Relaxed structures from a DFT study of one N2 molecule in amorphous GeSe2

They can include metastable forms, forms that only their symmetry keeps from distorting, and reference structures, such as a clean host or a free molecule. Many lattices were held, and may come from another functional. Learned potentials proposed many of the starting structures, and made any amorphous part.

A cell of the film with one added N2 (34 Ge, 2 N and 68 Se atoms), relaxed in r2SCAN+rVV10:
104
Lattice="14.85 -0.4396 0.6758 -0.4417 14.331 0.0771 0.707 0.0677 14.2996" pbc="T T T"
Se 12.512 0.202 0.717
Se 13.389 6.014 0.848
Se 2.903 4.008 0.892
Se 6.666 3.227 0.975
Se 0.222 9.775 0.951
Ge 4.403 2.107 1.411
Ge 12.952 8.271 1.419
Se 10.21 3.295 1.611
Se 8.517 9.623 2.103
Ge 12.223 4.444 2.259
Se 2.947 12.973 2.356
Se 14.192 3.178 2.572
Se 6.316 6.851 2.587
Ge 13.194 1.063 2.841
Ge 8.785 7.174 2.76
Ge 6.259 4.548 2.923
Se 3.13 8.499 2.934
Ge 5.204 11.943 2.93
Se 9.82 -0.059 3.112
Ge 0.806 8.933 3.078
Se 11.719 8.721 3.388
Se 1.671 1.781 3.616
Se 6.222 -0.088 3.703
Se 14.96 -0.322 3.753
Se 4.033 4.189 3.773
Se 7.887 3.657 4.401
Se 11.315 4.983 4.405
Se 11.454 1.011 4.466
Se 14.78 6.41 4.491
N 11.922 11.985 4.559
Ge 12.513 6.968 4.763
Se 0.411 10.554 4.774
Ge 7.807 13.839 4.908
Se 3.271 7.905 5.203
Se 3.927 11.859 5.327
Se 8.289 7.523 5.485
Se 7.912 11.514 5.498
N 11.482 11.554 5.486
Ge 1.113 2.17 5.934
Ge 2.433 10.028 5.909
Ge 4.388 3.714 6.066
Ge 7.713 5.256 6.114
Se 9 0.837 6.675
Se 5.187 1.659 6.741
Ge 5.911 11.414 6.713
Se 1.752 0.038 6.798
Se 13.637 2.304 6.781
Se 2.148 4.094 6.86
Se 12.108 7.818 6.944
Se 5.617 5.448 7.192
Ge 9.858 7.21 7.297
Se 5.742 9.146 7.302
Se 9.477 4.889 7.661
Se 2.083 10.714 8.139
Se 0.329 7.214 8.206
Se 12.56 13.13 8.227
Se 5.495 13.115 8.279
Ge 7.919 0.02 8.636
Ge 13.194 1.074 8.768
Ge 5.094 2.693 9.032
Ge 1.534 0.374 9.112
Ge 0.308 9.432 9.128
Se 9.263 8.544 9.18
Se 3.9 7.08 9.536
Ge 5.724 8.624 9.633
Se 11.19 1.922 9.69
Se 12.896 9.831 9.744
Se 7.233 1.82 9.964
Se 3.742 0.475 10.07
Se 7.579 7.167 10.051
Se 8.737 12.903 10.147
Se 0.575 5.937 10.161
Ge 13.163 12.133 10.264
Se 14.86 1.629 10.393
Se 0.533 12.756 10.389
Se 5.764 10.733 10.621
Ge 10.68 0.056 11.123
Ge 2.216 7.391 11.139
Se 12.033 6.956 11.351
Se 1.011 9.394 11.387
Se 2.38 3.524 11.622
Se 9.134 4.209 11.895
Se 5.885 4.556 11.857
Se 11.925 12.985 12.09
Ge 3.225 1.418 12.246
Se 9.398 9.746 12.415
Ge 11.128 5.15 12.62
Se 12.899 3.534 12.794
Ge 3.876 4.79 13.006
Ge 5.466 10.637 12.983
Se 3.301 11.597 12.963
Ge 11.146 8.305 13.097
Se 9.85 0.831 13.233
Se 5.357 0.936 13.32
Se 2.858 6.93 13.34
Ge 7.596 5.358 13.488
Se 1.88 0.232 13.778
Se 6.014 8.588 14.049
Se 12.714 9.777 14.092
Se 7.074 12.036 14.063
Ge 11.75 1.97 14.173
Ge 8.062 9.837 14.4
Ge 3.496 13.455 14.392
Se 10.554 6.52 14.548

A cell of the film with one added N2 (34 Ge, 2 N and 68 Se atoms), relaxed in r2SCAN+rVV10:
104
Lattice="14.85 -0.4396 0.6758 -0.4417 14.331 0.0771 0.707 0.0677 14.2996" pbc="T T T"
Se 2.844 3.994 0.857
Se 6.677 3.281 0.955
Se 13.382 6.135 0.966
Se 0.185 9.841 0.975
Ge 4.41 2.147 1.348
Se 10.283 3.356 1.545
Ge 12.889 8.4 1.477
Se 8.464 9.688 2.156
Ge 12.195 4.587 2.346
Se 3.448 13.227 2.414
Ge 13.063 1.148 2.595
Se 6.213 6.862 2.609
Ge 8.68 7.229 2.81
Ge 5.524 11.777 2.773
Se 14.071 3.263 2.909
Ge 6.201 4.551 2.917
Se 3.047 8.459 2.935
Ge 0.759 9.028 3.117
Se 10.789 0.879 3.296
Se 11.664 8.942 3.434
Se 1.465 1.562 3.521
Se 14.586 -0.377 3.673
Se 3.966 4.102 3.708
Se 6.638 13.87 3.703
Se 10.55 12.922 4.11
Se 7.819 3.673 4.411
Se 11.151 5.197 4.407
Se 14.648 6.583 4.654
Se 0.519 10.766 4.719
Ge 12.376 7.165 4.819
Ge 8.417 13.221 5.114
Se 3.223 7.981 5.228
Se 4.206 11.813 5.264
Se 8.028 7.569 5.476
Ge 0.969 2.003 5.845
Ge 2.514 10.178 5.869
Ge 4.28 3.584 5.998
Ge 7.54 5.279 6.101
Se 8.169 11.066 6.054
Se 13.478 2.018 6.623
Se 9.281 0.596 6.682
Se 5.183 1.562 6.651
Se 2.011 3.951 6.723
Se 1.276 14.261 6.839
Ge 5.976 11.269 6.858
Se 11.845 8.043 6.957
Se 5.406 5.398 7.111
Ge 9.623 7.318 7.287
Se 5.436 9.066 7.482
Se 9.286 4.992 7.679
N 12.814 4.961 8.124
Se 0.562 7.377 8.122
Se 2.126 10.929 8.084
Se 12.505 12.995 8.244
Se 5.581 13.092 8.293
Ge 8.037 -0.037 8.602
Ge 13.126 0.954 8.709
Ge 5.109 2.596 8.944
Ge 1.514 0.339 9.072
N 12.377 4.798 9.136
Ge 0.443 9.56 9.094
Se 9.086 8.657 9.181
Se 11.171 1.82 9.724
Se 3.923 6.919 9.714
Se 12.988 9.794 9.747
Se 7.309 1.848 9.803
Ge 5.65 8.557 9.797
Se 3.715 0.413 10.068
Se 0.479 6.065 10.07
Se 7.56 7.193 10.196
Se 14.818 1.599 10.282
Ge 13.145 12.089 10.303
Se 8.667 12.864 10.282
Se 0.508 12.781 10.441
Se 5.597 10.713 10.69
Ge 10.68 -0.014 11.18
Ge 2.153 7.393 11.167
Se 11.92 7.128 11.32
Se 1.175 9.512 11.347
Se 2.355 3.494 11.564
Se 9.085 4.256 11.903
Se 5.851 4.542 11.873
Se 11.933 12.928 12.144
Ge 3.242 1.417 12.235
Se 9.357 9.85 12.457
Se 12.86 3.763 12.641
Ge 11.045 5.3 12.561
Ge 3.81 4.783 12.977
Ge 11.11 8.421 13.129
Ge 5.427 10.664 13.056
Se 5.431 1.007 13.215
Se 3.282 11.632 13.173
Se 9.926 0.893 13.265
Se 2.742 6.889 13.371
Ge 7.537 5.405 13.488
Se 2.025 0.289 13.929
Ge 11.858 2.119 14.012
Se 5.997 8.617 14.101
Se 12.705 9.878 14.1
Se 7.059 12.079 14.117
Ge 8.041 9.873 14.438
Se 10.518 6.614 14.55
Ge 3.687 13.549 14.461
Se 13.674 0.686 14.567

A cell of the film with one added N2 (34 Ge, 2 N and 68 Se atoms), relaxed in r2SCAN+rVV10:
104
Lattice="14.85 -0.4396 0.6758 -0.4417 14.331 0.0771 0.707 0.0677 14.2996" pbc="T T T"
Se 2.897 4.092 0.882
Se 0.158 9.853 0.945
Se 6.673 3.209 0.971
Se 13.39 6.125 0.956
N 9.406 12.455 0.991
Ge 4.367 2.15 1.339
N 10.485 12.415 1.264
Ge 12.875 8.384 1.457
Se 10.306 3.336 1.557
Se 8.435 9.557 2.16
Ge 12.225 4.572 2.343
Se 3.516 13.238 2.417
Ge 13.104 1.166 2.61
Se 6.205 6.792 2.619
Ge 8.668 7.112 2.801
Ge 5.57 11.761 2.8
Se 14.127 3.277 2.876
Ge 6.208 4.485 2.932
Se 3.055 8.479 2.88
Ge 0.766 9.045 3.077
Se 10.874 0.956 3.441
Se 11.643 8.917 3.417
Se 1.496 1.595 3.551
Se 14.628 -0.354 3.691
Se 3.98 4.051 3.741
Se 6.75 13.857 3.656
Se 7.845 3.62 4.415
Se 11.198 5.158 4.413
Se 10.719 13.115 4.539
Se 14.671 6.6 4.632
Se 0.544 10.796 4.667
Ge 12.39 7.15 4.8
Se 3.247 8.004 5.173
Ge 8.437 13.278 5.204
Se 4.231 11.837 5.272
Se 8.072 7.522 5.465
Ge 2.522 10.189 5.83
Ge 0.983 2.065 5.872
Ge 4.308 3.572 6.036
Ge 7.598 5.231 6.106
Se 8.182 11.113 6.12
Se 5.181 1.55 6.716
Se 13.51 2.174 6.676
Se 9.102 0.703 6.758
Se 2.053 3.987 6.766
Ge 5.974 11.281 6.893
Se 1.258 14.306 6.852
Se 11.894 7.966 6.969
Se 5.466 5.387 7.112
Ge 9.657 7.287 7.286
Se 5.455 9.055 7.445
Se 9.352 4.96 7.683
Se 0.41 7.327 8.103
Se 2.102 10.878 8.055
Se 12.485 13.077 8.208
Se 5.52 13.053 8.378
Ge 7.942 -0.016 8.682
Ge 13.129 1.03 8.713
Ge 5.063 2.62 8.993
Ge 0.373 9.536 9.044
Ge 1.498 0.361 9.089
Se 9.07 8.638 9.159
Se 3.864 6.89 9.622
Se 11.17 1.901 9.705
Se 12.932 9.836 9.714
Ge 5.622 8.498 9.756
Se 7.23 1.846 9.918
Se 3.694 0.437 10.09
Se 0.423 6.041 10.069
Se 7.554 7.163 10.176
Se 14.814 1.621 10.316
Ge 13.129 12.134 10.252
Se 8.672 12.9 10.294
Se 0.492 12.774 10.408
Se 5.516 10.639 10.687
Ge 2.122 7.381 11.105
Ge 10.682 0.055 11.154
Se 11.889 7.086 11.254
Se 1.137 9.497 11.287
Se 2.324 3.503 11.631
Se 9.065 4.253 11.89
Se 5.841 4.593 11.859
Se 11.94 12.99 12.1
Ge 3.234 1.425 12.265
Ge 11.033 5.285 12.544
Se 9.356 9.845 12.456
Se 12.867 3.775 12.629
Ge 3.808 4.824 12.98
Ge 11.11 8.391 13.072
Ge 5.397 10.593 13.056
Se 5.431 1.008 13.213
Se 9.929 0.952 13.239
Se 3.272 11.614 13.192
Se 2.732 6.935 13.317
Ge 7.535 5.364 13.513
Se 2.041 0.282 13.965
Ge 11.875 2.132 14.007
Se 12.733 9.822 14.028
Se 5.988 8.536 14.075
Se 7.038 11.995 14.104
Ge 8.025 9.795 14.43
Se 10.528 6.605 14.521
Ge 3.712 13.535 14.469
Se 13.699 0.718 14.573

A cell of the film with one added N2 (34 Ge, 2 N and 68 Se atoms), relaxed in r2SCAN+rVV10:
104
Lattice="14.85 -0.4396 0.6758 -0.4417 14.331 0.0771 0.707 0.0677 14.2996" pbc="T T T"
Se 6.682 3.327 0.943
Se 2.857 3.97 0.868
Se 13.361 6.166 0.896
Se 0.164 9.849 1.03
Ge 4.45 2.142 1.361
Se 10.253 3.386 1.453
Ge 12.877 8.392 1.551
Ge 12.196 4.567 2.233
Se 8.469 9.685 2.183
Se 3.313 13.197 2.399
Ge 12.988 1.156 2.583
Se 6.246 6.88 2.671
Se 14.076 3.244 2.754
Ge 8.712 7.224 2.829
Ge 5.431 11.836 2.821
Ge 6.212 4.564 2.929
Se 3.068 8.518 2.926
Ge 0.76 8.97 3.139
Se 10.682 0.961 3.219
Se 1.378 1.574 3.552
Se 11.697 8.805 3.577
Se 3.975 4.104 3.707
Se 6.475 13.982 3.686
Se 14.448 -0.336 3.79
Se 10.362 12.974 3.925
Se 11.164 5.066 4.314
Se 7.819 3.64 4.407
Se 14.742 6.435 4.551
Se 0.425 10.617 4.816
Ge 12.464 6.947 4.852
Ge 8.286 13.294 5.034
Se 3.31 8.001 5.205
Se 4.065 11.872 5.292
Se 8.238 7.481 5.575
Ge 0.952 2.113 5.874
Ge 2.479 10.136 5.899
Se 7.999 11.109 5.878
Ge 4.297 3.633 6.006
Ge 7.588 5.216 6.133
N 11.851 10.931 6.066
Se 9.254 0.604 6.638
Se 5.188 1.61 6.677
Se 13.493 2.255 6.745
Se 2.04 4.039 6.73
N 11.1 10.446 6.731
Se 1.704 0.039 6.785
Ge 5.878 11.324 6.825
Se 5.434 5.46 7.074
Se 12.124 7.353 7.156
Ge 9.782 7.068 7.393
Se 5.518 9.079 7.437
Se 9.257 4.778 7.754
Se 2.127 10.859 8.126
Se 0.489 7.326 8.177
Se 5.551 13.115 8.309
Se 12.543 13.171 8.255
Ge 8.024 -0.027 8.568
Ge 13.155 1.11 8.786
Ge 5.132 2.641 8.966
Ge 1.514 0.402 9.105
Ge 0.39 9.537 9.114
Se 9.22 8.486 9.228
Se 11.149 1.912 9.727
Se 3.903 6.99 9.701
Se 12.96 9.86 9.685
Se 7.318 1.837 9.817
Ge 5.675 8.587 9.762
Se 3.719 0.465 10.082
Se 0.502 6.031 10.135
Se 7.538 7.148 10.169
Se 8.712 12.872 10.203
Ge 13.157 12.151 10.271
Se 14.852 1.678 10.373
Se 0.513 12.811 10.425
Se 5.69 10.731 10.689
Ge 10.671 0.028 11.133
Ge 2.154 7.416 11.199
Se 12.032 7.161 11.414
Se 1.067 9.489 11.387
Se 2.367 3.536 11.585
Se 9.114 4.325 11.889
Se 5.859 4.554 11.877
Se 11.919 12.966 12.107
Ge 3.236 1.449 12.253
Se 9.355 9.844 12.469
Se 12.872 3.755 12.64
Ge 11.081 5.329 12.594
Ge 3.833 4.804 13.001
Ge 5.442 10.665 13.052
Se 3.285 11.619 13.125
Se 9.879 0.908 13.21
Se 5.419 1.002 13.23
Ge 11.117 8.449 13.183
Se 2.782 6.922 13.399
Ge 7.546 5.456 13.471
Se 1.99 0.279 13.895
Ge 11.825 2.092 13.97
Se 6.005 8.625 14.117
Se 7.047 12.085 14.145
Se 12.641 9.92 14.244
Ge 3.645 13.536 14.435
Ge 8.044 9.883 14.463
Se 13.596 0.614 14.57
Se 10.503 6.626 14.578

A cell of the film with one added N2 (34 Ge, 2 N and 68 Se atoms), relaxed in r2SCAN+rVV10:
104
Lattice="14.85 -0.4396 0.6758 -0.4417 14.331 0.0771 0.707 0.0677 14.2996" pbc="T T T"
Se 2.813 4.177 0.926
Se 13.327 6.105 0.86
Se 0.248 9.759 0.939
Se 6.59 3.279 1.032
Ge 4.272 2.228 1.374
Ge 12.922 8.377 1.409
Se 10.219 3.315 1.513
Se 8.466 9.784 2.125
Se 3.581 13.238 2.231
Ge 12.123 4.587 2.265
Ge 5.732 11.903 2.539
Ge 13.046 1.175 2.629
Se 6.229 6.892 2.639
Ge 8.697 7.313 2.793
Se 14.008 3.311 2.88
Ge 6.185 4.584 2.983
Se 3.017 8.038 3.052
Ge 0.788 8.866 3.067
Se 10.785 0.886 3.345
Se 11.677 8.963 3.348
Se 1.402 1.789 3.661
Se 6.749 13.87 3.729
Se 14.605 -0.241 3.808
Se 3.949 4.192 3.804
Se 10.635 12.952 4.19
Se 11.03 5.223 4.289
Se 7.782 3.623 4.445
Se 14.53 6.479 4.556
Se 0.713 10.642 4.629
Ge 12.299 7.156 4.736
Se 4.807 10.598 4.817
N 2.654 13.372 4.998
Ge 8.486 13.169 5.169
Se 2.884 7.553 5.353
N 3.703 13.407 5.375
Se 8.068 7.531 5.486
Ge 2.642 9.896 5.815
Ge 0.867 2.26 5.98
Ge 4.264 3.672 6.094
Ge 7.608 5.237 6.138
Se 8.405 11.036 6.209
Se 9.208 0.591 6.709
Se 5.1 1.622 6.731
Se 13.401 2.369 6.84
Ge 6.131 11.049 6.8
Se 1.452 0.173 6.943
Se 2.031 4.125 6.883
Se 11.876 7.99 6.915
Se 5.531 5.355 7.259
Ge 9.659 7.294 7.297
Se 5.508 8.909 7.52
Se 9.4 4.959 7.669
Se 2.241 10.89 7.947
Se 0.471 7.365 8.109
Se 5.493 12.944 8.075
Se 12.383 13.167 8.225
Ge 7.906 -0.139 8.552
Ge 13.021 1.106 8.815
Ge 5.094 2.663 9.013
Ge 0.477 9.613 8.972
Ge 1.372 0.528 9.241
Se 9.075 8.617 9.192
Se 13.011 9.85 9.611
Se 3.87 6.855 9.691
Se 7.218 1.707 9.836
Se 11.004 1.879 9.763
Ge 5.69 8.399 9.822
Se 3.621 0.532 10.105
Se 0.391 6.158 10.124
Ge 13.09 12.144 10.213
Se 8.599 12.799 10.227
Se 7.638 7.091 10.263
Se 0.454 12.808 10.363
Se 14.627 1.704 10.516
Se 5.612 10.593 10.618
Ge 10.57 -0.032 11.146
Ge 2.134 7.464 11.133
Se 1.229 9.621 11.222
Se 11.83 7.045 11.271
Se 2.278 3.624 11.639
Se 5.799 4.634 11.923
Se 8.998 4.178 12.015
Se 11.867 12.934 12.073
Ge 3.204 1.557 12.263
Se 9.375 9.833 12.415
Se 12.787 3.731 12.648
Ge 10.965 5.259 12.589
Ge 3.757 4.916 13.028
Ge 5.453 10.703 12.972
Se 3.336 11.746 12.993
Ge 11.114 8.388 13.087
Se 5.409 1.201 13.204
Se 9.879 0.801 13.293
Se 2.721 7.045 13.359
Ge 7.487 5.403 13.579
Se 2.045 0.351 13.939
Se 7.134 12.14 13.933
Ge 11.811 2.05 14.013
Se 12.751 9.836 14.006
Se 5.984 8.713 14.145
Ge 3.744 13.626 14.328
Ge 8.065 9.927 14.391
Se 10.482 6.628 14.548
Se 13.646 0.646 14.606

A cell of the film with one added N2 (34 Ge, 2 N and 68 Se atoms), relaxed in r2SCAN+rVV10:
104
Lattice="14.85 -0.4396 0.6758 -0.4417 14.331 0.0771 0.707 0.0677 14.2996" pbc="T T T"
Se 2.87 4.475 0.892
Se 6.599 3.313 0.976
Se 13.288 6.114 0.979
Ge 4.206 2.434 1.269
Se 0.15 9.736 1.253
Se 10.249 3.242 1.554
Ge 12.854 8.338 1.664
Se 8.554 9.68 2.212
Se 4.318 13.91 2.23
Ge 12.145 4.512 2.332
Ge 13.056 1.145 2.587
Ge 5.753 11.863 2.629
N 1.869 11.973 2.641
Se 6.287 6.898 2.682
Se 14.078 3.249 2.784
Ge 6.218 4.587 2.95
Ge 8.76 7.218 2.883
Se 3.017 8.399 3.058
Ge 0.707 8.76 3.349
Se 10.833 0.861 3.386
Se 1.455 1.642 3.537
N 1.474 12.525 3.525
Se 7.019 13.822 3.571
Se 3.967 4.174 3.717
Se 11.683 8.769 3.691
Se 14.558 -0.302 3.75
Se 7.778 3.596 4.433
Se 11.094 4.997 4.418
Se 10.79 12.99 4.401
Se 14.637 6.223 4.635
Ge 12.396 6.881 4.945
Se 0.367 10.172 5.24
Se 4.204 11.729 5.209
Ge 8.576 13.181 5.227
Se 3.438 7.896 5.307
Se 8.139 7.469 5.576
Ge 0.939 2.111 5.855
Ge 4.252 3.618 6.005
Ge 2.622 10.046 6.016
Ge 7.565 5.185 6.149
Se 8.194 11.068 6.181
Se 9.216 0.655 6.724
Se 5.121 1.582 6.653
Se 13.466 2.232 6.673
Se 2.006 4.039 6.737
Se 1.656 0.022 6.762
Ge 5.95 11.319 6.845
Se 5.424 5.394 7.127
Se 11.986 7.579 7.169
Ge 9.681 7.121 7.414
Se 5.548 9.102 7.519
Se 9.24 4.814 7.782
Se 0.469 7.478 8.035
Se 2.196 10.953 8.165
Se 12.449 13.144 8.206
Se 5.506 13.125 8.288
Ge 7.957 0.004 8.617
Ge 13.09 1.093 8.717
Ge 5.063 2.66 8.932
Ge 0.383 9.656 9.041
Ge 1.463 0.431 9.069
Se 9.166 8.521 9.27
Se 3.853 7.057 9.631
Se 12.93 9.897 9.631
Se 11.131 1.931 9.74
Se 7.268 1.922 9.782
Ge 5.642 8.624 9.844
Se 0.466 6.126 9.966
Se 3.646 0.512 10.1
Ge 13.097 12.178 10.238
Se 14.784 1.692 10.306
Se 7.508 7.192 10.275
Se 8.613 12.92 10.283
Se 0.456 12.851 10.398
Se 5.504 10.767 10.782
Ge 10.638 0.051 11.147
Ge 2.071 7.523 11.071
Se 1.016 9.591 11.321
Se 12.041 7.091 11.431
Se 2.271 3.652 11.627
Se 5.802 4.706 11.839
Se 9.062 4.302 11.909
Se 11.88 12.972 12.094
Ge 3.212 1.586 12.237
Se 9.455 9.789 12.484
Ge 11.045 5.279 12.614
Se 12.858 3.739 12.697
Ge 3.763 5.006 12.943
Se 5.45 1.327 13.079
Ge 11.183 8.373 13.22
Ge 5.51 10.72 13.159
Se 9.891 0.908 13.25
Se 2.696 7.109 13.271
Ge 7.511 5.455 13.508
Se 3.413 11.767 13.472
Se 2.156 0.446 14.041
Ge 11.853 2.05 14.014
Se 7.264 12.077 14.118
Se 6.069 8.657 14.179
Se 12.691 9.848 14.302
Ge 8.16 9.843 14.469
Ge 3.932 13.844 14.46
Se 13.637 0.579 14.582
Se 10.471 6.574 14.596

A cell of the film with one added N2 (34 Ge, 2 N and 68 Se atoms), relaxed in r2SCAN+rVV10:
104
Lattice="14.4029 -0.4137 -0.1666 -0.4284 14.7986 0.2895 -0.1702 0.2859 14.8278" pbc="T T T"
Ge 5.533 6.933 0.293
Se 5.336 4.545 0.528
Se 8.898 5.428 0.489
Se 9.075 12.691 0.829
Se 0.701 12.662 0.943
Se 9.642 1.894 1.007
Se 5.658 11.402 1.117
Ge 6.899 13.395 1.355
Se 12.696 5.016 1.51
Ge 3.423 8.222 2.034
Se 13.576 8.867 2.155
Se 5.695 7.765 2.539
Se 0.702 1.452 2.591
Se 1.871 6.554 2.662
Ge 5.081 4.351 2.888
Se 7.441 -0.096 3.05
Ge 12.533 6.884 2.955
Se 11.643 -0.257 3.092
Se 2.574 10.13 3.086
Ge 4.457 11.552 3.15
Se 4.559 2.012 3.173
Se 3.418 13.656 3.251
Se 7.174 4.737 3.951
Se 10.425 7.265 4.026
Ge 2.319 2.067 4.141
Ge 3.299 5.478 4.165
Ge 13.84 -0.132 4.286
Se -0.216 12.715 4.34
Se 13.806 6.397 4.916
Se 5.988 11.039 4.889
Ge 10.43 0.023 5.055
Ge 1.901 13.331 5.102
Se 11.381 3.487 5.226
Ge 6.711 13.266 5.219
Se 9.354 2.195 5.261
Ge 6.371 1.786 5.358
Se 1.878 4.044 5.351
Se 4.364 6.851 5.763
Ge 11.921 7.463 5.89
Se 2.305 0.608 6
Ge 6.13 5.233 6.047
Se 12.139 9.827 6.015
Se 8.888 12.839 6.037
Se 5.308 14.441 6.711
Se 12.172 0.348 6.804
Se 1.641 9.991 6.762
Se 2.829 12 6.879
Se 5.378 3.23 7.059
Se 7.919 6.36 7.123
Ge 11.76 4.159 7.503
Ge 13.936 10.185 7.558
Se 13.961 3.397 7.946
Se 11.476 6.486 7.992
Se 1.661 6.791 8.191
Se 5.073 9.006 8.198
Se -0.161 12.915 8.25
Ge 12.067 13.165 8.629
Se 10.485 11.457 8.68
Ge 10.802 0.983 8.769
Se 8.64 0.072 8.928
Ge 6.733 7.403 8.886
Se 10.261 3.255 9.103
Se 6.688 11.489 9.063
Ge 3.618 7.54 9.372
Se 13.35 9.161 9.614
Ge 8.664 12.608 9.764
Se 2.39 0.283 10.01
Se 5.244 5.908 9.986
Ge 0.55 7.852 10.031
Se 8.566 8.281 10.119
Se 12.36 -0.145 10.186
Se 2.425 4.089 10.288
Ge 0.069 4.351 10.384
Se 5.991 0.054 10.877
Ge 7.345 10.164 10.946
Se 13.595 5.923 11.116
Se 2.504 8.604 11.16
Ge 1.857 2.1 11.465
Se 14.013 2.267 11.848
Se 8.685 11.818 12.008
Ge 3.39 14.559 12.125
Se 9.538 0.5 12.34
Se -0.432 13.468 12.349
Se 5.631 9.416 12.397
Se 7.191 3.411 12.511
Ge 7.222 1.024 12.65
Se 3.322 12.284 12.834
Se 11.015 4.275 12.932
Se 3.13 1.446 13.359
Se 7.014 7.72 13.476
Se 11.345 8.005 13.538
Se 0.443 9.818 13.532
Ge 1.084 12.135 13.601
Ge 8.986 3.691 14.046
N 1.691 4.629 14.12
N 1.093 5.557 14.26
Ge 12.973 13.04 14.35
Se 3.345 8.331 14.499
Se 11.388 11.293 14.468
Ge 10.173 0.268 14.608
Ge 11.031 5.941 14.625
Se 12.553 0.366 14.676
Se 6.114 0.661 14.704
Ge 12.855 9.443 14.697

A cell of the film with one added N2 (34 Ge, 2 N and 68 Se atoms), relaxed in r2SCAN+rVV10:
104
Lattice="14.4029 -0.4137 -0.1666 -0.4284 14.7986 0.2895 -0.1702 0.2859 14.8278" pbc="T T T"
Se 12.725 0.103 -0.123
Ge 5.499 6.877 0.25
Se 5.331 4.492 0.522
Se 8.897 5.463 0.47
Se 9.092 12.715 0.835
Se 9.65 1.926 1.019
Se 0.661 12.661 0.977
Se 5.645 11.424 1.114
N 9.491 8.669 1.388
Ge 6.91 13.399 1.369
Se 12.703 5.088 1.493
N 8.794 9.516 1.577
Ge 3.393 8.193 1.979
Se 13.418 8.974 2.16
Se 5.667 7.748 2.481
Se 0.705 1.442 2.61
Se 1.852 6.517 2.622
Ge 5.07 4.333 2.885
Ge 12.508 6.928 2.975
Se 2.555 10.113 3.027
Se 11.625 -0.242 3.126
Se 7.436 -0.098 3.066
Ge 4.438 11.543 3.141
Se 4.562 1.994 3.204
Se 3.385 13.64 3.261
Se 7.164 4.734 3.942
Se 10.419 7.173 4.131
Ge 2.317 2.058 4.163
Ge 3.283 5.471 4.151
Ge 13.829 -0.112 4.313
Se -0.251 12.723 4.379
Se 13.857 6.482 4.901
Se 5.969 11.032 4.883
Ge 10.408 0.028 5.09
Ge 1.877 13.324 5.123
Ge 6.694 13.258 5.229
Se 9.353 2.212 5.299
Se 11.42 3.448 5.275
Ge 6.376 1.779 5.383
Se 1.873 4.044 5.359
Se 4.357 6.854 5.737
Ge 11.948 7.441 5.942
Se 2.296 0.601 6.024
Ge 6.124 5.236 6.038
Se 12.07 9.815 6.06
Se 8.868 12.838 6.064
Se 1.572 9.992 6.717
Se 5.288 14.434 6.719
Se 12.154 0.344 6.843
Se 2.799 11.972 6.885
Se 5.372 3.238 7.063
Se 7.918 6.354 7.119
Ge 11.787 4.137 7.548
Ge 13.893 10.191 7.564
Se 13.986 3.379 8.001
Se 11.523 6.46 8.044
Se 5.079 9.017 8.142
Se 1.663 6.78 8.206
Se -0.183 12.91 8.286
Se 10.46 11.469 8.743
Ge 12.049 13.169 8.674
Ge 10.799 0.989 8.811
Se 8.629 0.096 8.944
Ge 6.733 7.423 8.866
Se 10.27 3.259 9.143
Se 6.656 11.511 9.054
Ge 3.62 7.583 9.35
Se 13.314 9.138 9.611
Ge 8.62 12.629 9.788
Se 2.422 0.269 10.027
Se 5.239 5.951 9.986
Ge 0.561 7.876 10.03
Se 8.554 8.321 10.103
Se 12.36 -0.132 10.227
Se 2.479 4.07 10.282
Ge 0.13 4.366 10.426
Se 6.01 0.063 10.892
Ge 7.298 10.177 10.94
Se 2.512 8.729 11.089
Se 13.709 5.938 11.204
Ge 1.898 2.097 11.476
Se 14.08 2.296 11.908
Se 8.591 11.847 12.036
Ge 3.419 14.556 12.148
Se 9.552 0.513 12.353
Se 5.589 9.392 12.378
Se -0.373 13.535 12.371
Se 7.204 3.424 12.515
Ge 7.239 1.038 12.665
Se 11.024 4.299 12.934
Se 3.341 12.293 12.886
Se 3.164 1.45 13.375
Se 6.976 7.683 13.431
Se 11.429 7.989 13.425
Se 0.45 9.848 13.553
Ge 1.095 12.161 13.636
Ge 8.998 3.715 14.052
Se 11.376 11.331 14.326
Ge 12.972 13.073 14.341
Se 3.293 8.239 14.446
Ge 10.179 0.297 14.625
Ge 11.03 5.99 14.601
Se 6.137 0.676 14.721
Ge 12.822 9.481 14.661
